Calculated properties

Zirconium substituting for beryllium (Zr_Be) in alpha-BeO was studied in DD-RSH-CAM, where its zero phonon line (hole capture at charge +1) equals 6.38 eV, its relaxation energy (hole capture at charge +1) equals 1.24 eV, its mean phonon energy (hole capture at charge +1) equals 105 meV, its lower bound on the Huang Rhys factor (hole capture at charge +1) equals 11.9, its classical barrier to nonradiative capture (hole capture at charge +1) equals 5.29 eV and its emission peak if radiative (hole capture at charge +1) equals 5.13 eV.
The iron interstitial (Fe_i) in cubic BN was studied in DD-RSH-CAM (remark: a lower state may be missing; this method missed its lab check on levels), where its zero phonon line (electron capture at charge +2) equals 3.70 eV, its relaxation energy (electron capture at charge +2) equals 0.67 eV, its mean phonon energy (electron capture at charge +2) equals 143 meV, its lower bound on the Huang Rhys factor (electron capture at charge +2) equals 4.7, its classical barrier to nonradiative capture (electron capture at charge +2) equals 3.43 eV and its emission peak if radiative (electron capture at charge +2) equals 3.03 eV.
Fluorine substituting for oxygen (F_O) in rhombohedral TiBaO3 (R3m) was studied in HSE06 hybrid DFT (remark: this method missed its lab check on levels), where its zero phonon line (hole capture at charge 0) equals 3.57 eV, its relaxation energy (hole capture at charge 0) equals 1.18 eV, its mean phonon energy (hole capture at charge 0) equals 75 meV, its lower bound on the Huang Rhys factor (hole capture at charge 0) equals 15.7, its classical barrier to nonradiative capture (hole capture at charge 0) equals 1.21 eV and its emission peak if radiative (hole capture at charge 0) equals 2.39 eV.
The cobalt interstitial (Co_i) in 4H-SiC was studied in DD-RSH-CAM (remark: a lower state may be missing; this method missed its lab check on levels), where its zero phonon line (electron capture at charge +2) equals 2.70 eV, its relaxation energy (electron capture at charge +2) equals 0.42 eV, its mean phonon energy (electron capture at charge +2) equals 91 meV, its lower bound on the Huang Rhys factor (electron capture at charge +2) equals 4.6, its classical barrier to nonradiative capture (electron capture at charge +2) equals 3.06 eV and its emission peak if radiative (electron capture at charge +2) equals 2.27 eV.
Within r2SCAN with HSE06 band edges, titanium substituting for boron (Ti_B) in Al7BN8 (Cm) (chemically ordered alloy) (remark: this method missed its lab check on levels) is found to have a zero phonon line (hole capture at charge 0) of 3.44 eV, a relaxation energy (hole capture at charge 0) of 0.85 eV, a mean phonon energy (hole capture at charge 0) of 82 meV, a lower bound on the Huang Rhys factor (hole capture at charge 0) of 10.4, a classical barrier to nonradiative capture (hole capture at charge 0) of 1.97 eV and an emission width at 300 K (hole capture at charge 0) of 0.65 eV.
Selenium substituting for germanium (Se_Ge) in ordered Ge0.25Si0.75 (P-4m2) (chemically ordered alloy) was studied in DD-RSH-CAM (remark: a less sure level; a charge may not be stable; this method missed its lab check on levels), where its zero phonon line (electron capture at charge +2) equals 0.54 eV, its relaxation energy (electron capture at charge +2) equals 0.04 eV, its emission peak if radiative (electron capture at charge +2) equals 0.50 eV and its emission width at 300 K (electron capture at charge +2) equals 0.11 eV.
Copper substituting for zirconium (Cu_Zr) in ordered Hf0.5Zr0.5O2 (P2_1) (chemically ordered alloy) was studied in r2SCAN with HSE06 band edges (remark: this method missed its lab check on levels), where its zero phonon line (hole capture at charge -3) equals 3.74 eV, its relaxation energy (hole capture at charge -3) equals 1.52 eV, its mean phonon energy (hole capture at charge -3) equals 42 meV, its lower bound on the Huang Rhys factor (hole capture at charge -3) equals 36.1, its classical barrier to nonradiative capture (hole capture at charge -3) equals 0.81 eV and its emission width at 300 K (hole capture at charge -3) equals 0.73 eV.
The chlorine interstitial (Cl_i) in 3R-MoS2 (R3m) was studied in r2SCAN+rVV10 with HSE06 band edges (remark: a lower state may be missing), where its zero phonon line (electron capture at charge 0) equals 0.85 eV and its relaxation energy (electron capture at charge 0) equals 0.82 eV.
Iron substituting for cadmium (Fe_Cd) in hexagonal CdSe was studied in r2SCAN+rVV10 with HSE06 band edges (remark: this method missed its lab check on levels), where its zero phonon line (hole capture at charge 0) equals 0.83 eV, its relaxation energy (hole capture at charge 0) equals 0.20 eV, its mean phonon energy (hole capture at charge 0) equals 23 meV, its lower bound on the Huang Rhys factor (hole capture at charge 0) equals 8.8, its classical barrier to nonradiative capture (hole capture at charge 0) equals 0.48 eV and its emission width at 300 K (hole capture at charge 0) equals 0.25 eV.
Within HSE06 hybrid DFT, germanium substituting for tellurium (Ge_Te) in zinc-blende ZnTe is found to have a zero phonon line (electron capture at charge -1) of 1.11 eV, a relaxation energy (electron capture at charge -1) of 0.35 eV, a mean phonon energy (electron capture at charge -1) of 23 meV, a lower bound on the Huang Rhys factor (electron capture at charge -1) of 15.3, a classical barrier to nonradiative capture (electron capture at charge -1) of 0.42 eV and an emission peak if radiative (electron capture at charge -1) of 0.76 eV.
The cobalt interstitial (Co_i) in ZrO2 (P4_2/nmc) was studied in DD-RSH-CAM (remark: a lower state may be missing; this method missed its lab check on levels), where its zero phonon line (electron capture at charge +3) equals 4.40 eV, its relaxation energy (electron capture at charge +3) equals 1.42 eV, its mean phonon energy (electron capture at charge +3) equals 67 meV, its classical barrier to nonradiative capture (electron capture at charge +3) equals 1.57 eV, its emission peak if radiative (electron capture at charge +3) equals 2.98 eV and its emission width at 300 K (electron capture at charge +3) equals 0.78 eV.
Ruthenium substituting for tungsten (Ru_W) in WO3 (P2_1/c) was studied in HSE06 hybrid DFT, where its zero phonon line (electron capture at charge 0) equals 1.77 eV, its relaxation energy (electron capture at charge 0) equals 1.01 eV, its mean phonon energy (electron capture at charge 0) equals 90 meV, its classical barrier to nonradiative capture (electron capture at charge 0) equals 0.14 eV, its emission peak if radiative (electron capture at charge 0) equals 0.76 eV and its emission width at 300 K (electron capture at charge 0) equals 0.73 eV.
Silicon substituting for molybdenum (Si_Mo) in 2H-MoTe2 (P6_3/mmc) was studied in r2SCAN+rVV10 with HSE06 band edges, where its zero phonon line (hole capture at charge -1) equals 0.67 eV, its relaxation energy (hole capture at charge -1) equals 0.08 eV and its emission width at 300 K (hole capture at charge -1) equals 0.15 eV.
Molybdenum substituting for hafnium (Mo_Hf) in HfSiO4 (I4_1/amd) was studied in HSE06 hybrid DFT, where its zero phonon line (electron capture at charge +1) equals 4.25 eV, its relaxation energy (electron capture at charge +1) equals 1.55 eV, its mean phonon energy (electron capture at charge +1) equals 64 meV, its lower bound on the Huang Rhys factor (electron capture at charge +1) equals 24.2, its classical barrier to nonradiative capture (electron capture at charge +1) equals 1.18 eV and its emission peak if radiative (electron capture at charge +1) equals 2.70 eV.
Lithium substituting for germanium (Li_Ge) in zinc-blende Ge0.5Si0.5 was studied in DD-RSH-CAM (remark: not converged with the cell's size; a charge may not be stable), where its zero phonon line (hole capture at charge -2) equals 0.77 eV, its relaxation energy (hole capture at charge -2) equals 0.10 eV, its mean phonon energy (hole capture at charge -2) equals 34 meV, its lower bound on the Huang Rhys factor (hole capture at charge -2) equals 3.0, its classical barrier to nonradiative capture (hole capture at charge -2) equals 1.10 eV and its emission peak if radiative (hole capture at charge -2) equals 0.67 eV.
The iron interstitial (Fe_i) in β-Ga2O3 was studied in r2SCAN with HSE06 band edges (remark: a lower state may be missing; an unsure finite-size correction), where its zero phonon line (hole capture at charge +2) equals 2.24 eV, its relaxation energy (hole capture at charge +2) equals 1.18 eV and its emission width at 300 K (hole capture at charge +2) equals 0.67 eV.
C on W's site in 2H-WSe2 (P63/mmc) was studied in DD-RSH-CAM, where its zero phonon line (electron capture at charge 0) equals 0.85 eV, its relaxation energy (electron capture at charge 0) equals 0.07 eV, its emission peak if radiative (electron capture at charge 0) equals 0.78 eV and its emission width at 300 K (electron capture at charge 0) equals 0.14 eV.
Within r2SCAN with HSE06 band edges, nitrogen substituting for carbon (N_C) in B4C (Cm) (lattice site of multiplicity 2 and Wyckoff letter a, bonded to 4 B, bond lengths averaging 1.56 Å) (remark: this method missed its lab check on levels) is found to have a zero phonon line (hole capture at charge -1) of 2.45 eV, a relaxation energy (hole capture at charge -1) of 0.66 eV, a mean phonon energy (hole capture at charge -1) of 75 meV, a classical barrier to nonradiative capture (hole capture at charge -1) of 1.22 eV and an emission width at 300 K (hole capture at charge -1) of 0.55 eV.
Within HSE06 hybrid DFT, ruthenium substituting for titanium (Ru_Ti) in cubic TiSrO3 (Pm-3m) is found to have a zero phonon line (hole capture at charge 0) of 1.95 eV, a relaxation energy (hole capture at charge 0) of 0.85 eV, a mean phonon energy (hole capture at charge 0) of 85 meV, a lower bound on the Huang Rhys factor (hole capture at charge 0) of 10.0, a classical barrier to nonradiative capture (hole capture at charge 0) of 0.36 eV and an emission peak if radiative (hole capture at charge 0) of 1.10 eV.
Within HSE06 hybrid DFT, lead substituting for tungsten (Pb_W) in 2H-WS2 is found to have a zero phonon line (hole capture at charge -2) of 1.07 eV, a relaxation energy (hole capture at charge -2) of 0.05 eV, an emission peak if radiative (hole capture at charge -2) of 1.02 eV and an emission width at 300 K (hole capture at charge -2) of 0.12 eV.
Molybdenum substituting for aluminum (Mo_Al) in ordered Sc0.125Al0.875N (Cm) (ordered alloy, Wyckoff position 2a, coordinated by 4 N at an average distance of 1.91 Å) was studied in r2SCAN with HSE06 band edges, where its zero phonon line (electron capture at charge +2) equals 3.29 eV, its relaxation energy (electron capture at charge +2) equals 0.62 eV, its mean phonon energy (electron capture at charge +2) equals 88 meV, its lower bound on the Huang Rhys factor (electron capture at charge +2) equals 7.1, its classical barrier to nonradiative capture (electron capture at charge +2) equals 2.85 eV and its emission width at 300 K (electron capture at charge +2) equals 0.57 eV.
Within DD-RSH-CAM, substitutional potassium (K_C) in C (Fd-3m) is found to have a zero phonon line (electron capture at charge +1) of 3.26 eV, a relaxation energy (electron capture at charge +1) of 0.23 eV, a mean phonon energy (electron capture at charge +1) of 99 meV, a lower bound on the Huang Rhys factor (electron capture at charge +1) of 2.3, a classical barrier to nonradiative capture (electron capture at charge +1) of 10.02 eV and an emission peak if radiative (electron capture at charge +1) of 3.03 eV.
Iron substituting for boron (Fe_B) in cubic BP was studied in HSE06 hybrid DFT (remark: this method missed its lab check on levels), where its zero phonon line (electron capture at charge +1) equals 1.39 eV.
Within DD-RSH-CAM, iron substituting for gallium (Fe_Ga) in hexagonal GaN (remark: this method missed its lab check on levels) is found to have a zero phonon line (hole capture at charge -1) of 3.43 eV, a relaxation energy (hole capture at charge -1) of 0.60 eV, a mean phonon energy (hole capture at charge -1) of 79 meV, a lower bound on the Huang Rhys factor (hole capture at charge -1) of 7.6, a classical barrier to nonradiative capture (hole capture at charge -1) of 3.33 eV and an emission peak if radiative (hole capture at charge -1) of 2.83 eV.
Bismuth substituting for gallium (Bi_Ga) in ordered Ga0.125Al0.875N (Cm) (chemically ordered alloy) was studied in r2SCAN with HSE06 band edges, where its zero phonon line (hole capture at charge 0) equals 2.65 eV, its relaxation energy (hole capture at charge 0) equals 0.71 eV, its mean phonon energy (hole capture at charge 0) equals 67 meV, its lower bound on the Huang Rhys factor (hole capture at charge 0) equals 10.6, its classical barrier to nonradiative capture (hole capture at charge 0) equals 1.33 eV and its emission width at 300 K (hole capture at charge 0) equals 0.55 eV.
Within r2SCAN with HSE06 band edges, interstitial As in alpha-Si3N4 (P31c) (remark: a lower state may be missing) is found to have a zero phonon line (electron capture at charge +1) of 3.38 eV, a relaxation energy (electron capture at charge +1) of 1.38 eV, a mean phonon energy (electron capture at charge +1) of 63 meV, a lower bound on the Huang Rhys factor (electron capture at charge +1) of 22.0, a classical barrier to nonradiative capture (electron capture at charge +1) of 0.73 eV and an emission width at 300 K (electron capture at charge +1) of 0.76 eV.
Within r2SCAN with HSE06 band edges, tantalum substituting for hafnium (Ta_Hf) in HfO2 (Pca2_1) (remark: this method missed its lab check on levels) is found to have a zero phonon line (hole capture at charge 0) of 4.61 eV, a relaxation energy (hole capture at charge 0) of 0.90 eV, a mean phonon energy (hole capture at charge 0) of 76 meV, a lower bound on the Huang Rhys factor (hole capture at charge 0) of 11.9, a classical barrier to nonradiative capture (hole capture at charge 0) of 3.79 eV and an emission width at 300 K (hole capture at charge 0) of 0.65 eV.
Lead substituting for magnesium (Pb_Mg) in MgO (Fm-3m) was studied in r2SCAN with HSE06 band edges, where its zero phonon line (electron capture at charge +1) equals 3.39 eV, its relaxation energy (electron capture at charge +1) equals 1.14 eV, its mean phonon energy (electron capture at charge +1) equals 85 meV, its lower bound on the Huang Rhys factor (electron capture at charge +1) equals 13.4, its classical barrier to nonradiative capture (electron capture at charge +1) equals 1.11 eV and its emission width at 300 K (electron capture at charge +1) equals 0.76 eV.